CsTaS₃ (space group No. 36) by evGW0 from r2SCAN → minimum vertical QP gap in eigenvalue-only self-consistent GW with fixed W (evGW0) 1.73 eV
ZnBe3O4 (space group I-42m) by evGW0 from r2SCAN → minimum vertical QP gap in eigenvalue-only self-consistent GW with fixed W (evGW0) 7.92 eV